Relaxed structures from a DFT study of Rh(CH2CHCH2)(CO)2 adsorbed on Rh(211) precovered with 11.2 H per nm²

They can include metastable forms and reference structures, such as a clean host or a free molecule. Learned potentials proposed many of the starting structures, and made any amorphous part.

A slab (C5H17O2Rh73), relaxed in rev-vdW-DF2 with the first 36 atoms held:
97
Lattice="10.4379 0 0 -2.0876 10.227 0 0 0 25" pbc="T T F"
Rh 9.394 0.852 6
Rh 7.307 2.557 6
Rh 5.219 4.261 6
Rh 3.131 5.966 6
Rh 1.044 7.67 6
Rh -1.044 9.375 6
Rh 3.479 0 6.778
Rh 1.392 1.704 6.778
Rh -0.696 3.409 6.778
Rh 7.654 5.114 6.778
Rh 5.567 6.818 6.778
Rh 3.479 8.523 6.778
Rh 5.915 0.852 7.556
Rh 3.827 2.557 7.556
Rh 1.74 4.261 7.556
Rh -0.348 5.966 7.556
Rh 8.002 7.67 7.556
Rh 5.915 9.375 7.556
Rh 0 0 8.334
Rh 8.35 1.704 8.334
Rh 6.263 3.409 8.334
Rh 4.175 5.114 8.334
Rh 2.088 6.818 8.334
Rh 0 8.523 8.334
Rh 2.436 0.852 9.112
Rh 0.348 2.557 9.112
Rh 8.698 4.261 9.112
Rh 6.611 5.966 9.112
Rh 4.523 7.67 9.112
Rh 2.436 9.375 9.112
Rh 6.959 0 9.89
Rh 4.871 1.704 9.89
Rh 2.783 3.409 9.89
Rh 0.696 5.114 9.89
Rh -1.392 6.818 9.89
Rh 6.959 8.523 9.89
Rh 9.385 0.842 10.634
Rh 7.298 2.55 10.638
Rh 5.209 4.248 10.64
Rh 3.13 5.947 10.633
Rh 1.034 7.663 10.647
Rh -1.054 9.365 10.631
Rh 1.376 1.688 11.408
Rh 9.716 3.389 11.431
Rh 7.638 5.09 11.43
Rh 5.561 6.805 11.422
Rh 3.469 8.503 11.423
Rh 1.388 10.202 11.42
Rh 5.904 0.835 12.192
Rh 3.812 2.561 12.215
Rh 1.728 4.26 12.201
Rh -0.337 5.972 12.188
Rh 8.019 7.677 12.193
Rh 5.919 9.38 12.196
Rh 0.023 0.001 13.004
Rh 8.378 1.685 13.035
Rh 6.249 3.384 13.032
Rh 4.166 5.104 13.013
Rh 2.066 6.821 12.989
Rh -0.002 8.519 13.014
Rh 2.434 0.821 13.713
Rh 0.35 2.498 13.748
Rh 8.732 4.27 13.789
Rh 6.623 5.974 13.781
Rh 4.503 7.693 13.756
Rh 2.39 9.371 13.897
H 3.394 6.289 14.142
H 7.557 2.949 14.163
H 5.484 4.593 14.181
Rh 4.874 1.685 14.464
Rh 2.814 3.404 14.52
Rh 0.743 5.08 14.512
Rh 9.033 6.866 14.526
Rh 6.95 8.537 14.498
Rh 4.848 10.216 14.509
H 8.209 1.125 14.684
H 8.115 9.825 14.68
H 1.673 1.983 14.925
H -0.435 3.655 14.929
H 7.893 5.426 14.966
H 5.831 7.163 14.954
Rh 1.037 7.607 15.401
H 6.201 1.203 15.525
H 4.237 2.953 15.454
H 6.008 9.519 15.61
C 1.815 9.4 15.844
C -0.824 7.877 16.138
C 1.763 4.808 16.337
H 2.607 4.052 16.394
H 3.273 6.393 16.43
C 2.232 6.154 16.67
O 1.899 10.121 16.773
H 0.944 4.43 16.967
O -1.321 8.388 17.076
C 1.502 7.044 17.477
H 0.591 6.696 17.968
H 2.007 7.879 17.963

A slab (C5H17O2Rh73), relaxed in rev-vdW-DF2 with the first 36 atoms held:
97
Lattice="10.4379 0 0 -2.0876 10.227 0 0 0 25" pbc="T T F"
Rh 9.394 0.852 6
Rh 7.307 2.557 6
Rh 5.219 4.261 6
Rh 3.131 5.966 6
Rh 1.044 7.67 6
Rh -1.044 9.375 6
Rh 3.479 0 6.778
Rh 1.392 1.704 6.778
Rh -0.696 3.409 6.778
Rh 7.654 5.114 6.778
Rh 5.567 6.818 6.778
Rh 3.479 8.523 6.778
Rh 5.915 0.852 7.556
Rh 3.827 2.557 7.556
Rh 1.74 4.261 7.556
Rh -0.348 5.966 7.556
Rh 8.002 7.67 7.556
Rh 5.915 9.375 7.556
Rh 0 0 8.334
Rh 8.35 1.704 8.334
Rh 6.263 3.409 8.334
Rh 4.175 5.114 8.334
Rh 2.088 6.818 8.334
Rh 0 8.523 8.334
Rh 2.436 0.852 9.112
Rh 0.348 2.557 9.112
Rh 8.698 4.261 9.112
Rh 6.611 5.966 9.112
Rh 4.523 7.67 9.112
Rh 2.436 9.375 9.112
Rh 6.959 0 9.89
Rh 4.871 1.704 9.89
Rh 2.783 3.409 9.89
Rh 0.696 5.114 9.89
Rh -1.392 6.818 9.89
Rh 6.959 8.523 9.89
Rh 9.398 0.841 10.628
Rh 7.298 2.55 10.647
Rh 5.209 4.254 10.639
Rh 3.124 5.96 10.633
Rh 1.04 7.664 10.639
Rh -1.046 9.364 10.638
Rh 1.387 1.688 11.418
Rh 9.726 3.39 11.425
Rh 7.644 5.093 11.421
Rh 5.555 6.807 11.41
Rh 3.459 8.502 11.432
Rh 1.377 10.2 11.432
Rh 5.922 0.856 12.192
Rh 3.836 2.558 12.194
Rh 1.739 4.26 12.182
Rh -0.362 5.951 12.184
Rh 7.989 7.679 12.209
Rh 5.905 9.379 12.198
Rh 8.336 1.702 12.996
Rh 6.28 3.383 13.03
Rh 4.163 5.088 13.016
Rh 2.069 6.788 13.029
Rh -0.013 8.501 13.037
Rh 8.341 10.22 13.007
Rh 6.632 5.955 13.742
Rh 2.439 0.858 13.791
Rh 0.334 2.581 13.762
Rh 4.524 7.629 13.778
Rh 2.452 9.376 13.793
Rh 8.671 4.255 13.913
H 9.659 1.172 14.145
H 5.454 4.602 14.161
H 3.396 6.264 14.203
H 1.308 7.996 14.187
H -0.786 9.704 14.182
Rh 4.846 1.739 14.534
Rh 2.754 3.425 14.47
Rh 0.672 5.097 14.468
Rh -1.376 6.799 14.467
Rh 6.995 8.528 14.519
Rh 4.915 10.193 14.512
H 5.864 7.116 14.942
H 3.736 8.779 14.943
H 3.716 0.303 14.978
H 1.641 2.032 14.967
Rh 7.303 2.481 15.418
H 8.429 8.088 15.439
H 2.018 4.665 15.495
H 0.019 6.381 15.469
C 8.129 4.258 15.866
C 5.433 2.759 16.136
C 5.945 9.925 16.337
H 6.796 9.176 16.39
H 9.532 1.292 16.463
C 8.489 1.044 16.687
O 8.255 4.961 16.804
H 5.128 9.532 16.961
O 4.926 3.294 17.056
C 7.743 1.917 17.499
H 6.831 1.554 17.974
H 8.233 2.753 17.998

A slab (C5H17O2Rh73), relaxed in rev-vdW-DF2 with the first 36 atoms held:
97
Lattice="10.4379 0 0 -2.0876 10.227 0 0 0 25" pbc="T T F"
Rh 9.394 0.852 6
Rh 7.307 2.557 6
Rh 5.219 4.261 6
Rh 3.131 5.966 6
Rh 1.044 7.67 6
Rh -1.044 9.375 6
Rh 3.479 0 6.778
Rh 1.392 1.704 6.778
Rh -0.696 3.409 6.778
Rh 7.654 5.114 6.778
Rh 5.567 6.818 6.778
Rh 3.479 8.523 6.778
Rh 5.915 0.852 7.556
Rh 3.827 2.557 7.556
Rh 1.74 4.261 7.556
Rh -0.348 5.966 7.556
Rh 8.002 7.67 7.556
Rh 5.915 9.375 7.556
Rh 0 0 8.334
Rh 8.35 1.704 8.334
Rh 6.263 3.409 8.334
Rh 4.175 5.114 8.334
Rh 2.088 6.818 8.334
Rh 0 8.523 8.334
Rh 2.436 0.852 9.112
Rh 0.348 2.557 9.112
Rh 8.698 4.261 9.112
Rh 6.611 5.966 9.112
Rh 4.523 7.67 9.112
Rh 2.436 9.375 9.112
Rh 6.959 0 9.89
Rh 4.871 1.704 9.89
Rh 2.783 3.409 9.89
Rh 0.696 5.114 9.89
Rh -1.392 6.818 9.89
Rh 6.959 8.523 9.89
Rh 9.398 0.84 10.627
Rh 7.297 2.551 10.646
Rh 5.208 4.252 10.634
Rh 3.123 5.957 10.639
Rh 1.037 7.666 10.635
Rh -1.052 9.359 10.642
Rh 1.387 1.687 11.419
Rh 9.729 3.39 11.422
Rh 7.647 5.09 11.416
Rh 5.549 6.802 11.414
Rh 3.456 8.504 11.433
Rh 1.377 10.203 11.432
Rh 5.923 0.855 12.189
Rh 3.843 2.562 12.192
Rh 1.742 4.258 12.193
Rh -0.358 5.952 12.182
Rh 7.986 7.673 12.215
Rh 5.907 9.381 12.196
Rh 8.323 1.703 12.985
Rh 6.273 3.406 13.019
Rh 4.209 5.087 13.031
Rh 2.067 6.79 13.029
Rh -0.012 8.498 13.035
Rh 8.342 10.219 13.009
Rh 6.625 5.936 13.718
Rh 2.443 0.856 13.783
Rh 0.32 2.58 13.755
Rh 4.537 7.632 13.77
Rh 2.454 9.38 13.797
Rh 8.659 4.259 13.897
H 9.654 1.169 14.135
H 3.371 6.34 14.181
H 1.312 7.995 14.188
H -0.787 9.709 14.182
Rh 4.86 1.742 14.528
Rh 2.759 3.408 14.498
Rh 0.665 5.092 14.468
Rh -1.372 6.799 14.467
Rh 6.999 8.522 14.52
Rh 4.919 10.198 14.513
H 4.11 4.481 14.665
H 5.86 7.103 14.931
H 3.746 8.785 14.939
H 3.713 0.313 14.976
H 1.62 2.053 14.963
Rh 7.307 2.495 15.412
H 8.432 8.083 15.442
H 1.982 4.609 15.52
H 0.012 6.367 15.479
C 8.066 4.295 15.842
C 5.453 2.682 16.181
C 5.964 9.93 16.327
H 9.569 1.281 16.387
H 6.804 9.167 16.384
C 8.532 1.046 16.652
O 8.161 5.029 16.761
H 5.15 9.556 16.966
O 4.947 3.13 17.145
C 7.829 1.938 17.479
H 8.351 2.771 17.949
H 6.931 1.596 17.997
